First-principles data

Ge6Ni7Ti4 (space group No. 229), Mn_Ni (6-fold site), 1 in 14 | HSE06 hybrid DFT (remark: doubtful: it includes the strain energy of another functional's geometry) | substitution energy: 1.92 eV